Simulation summary

Calculations on K2AmP4O12 (I-4) with HSE06 yield a computed least direct gap of 2.03 eV. With r²SCAN, we obtain for HfMoGa2 (Pnma) an electrons per atom (filled shells, Hf 5d) of 3.1, a band centre from the Fermi level (filled shells, Hf 5d) of -2.59 eV, an electrons per atom (filled shells, Mo 4d) of 5.3, a band centre from the Fermi level (filled shells, Mo 4d) of -2.43 eV, an electrons per atom (filled shells, Ga 4s) of 1.0 and a band centre from the Fermi level (filled shells, Ga 4s) of -7.50 eV.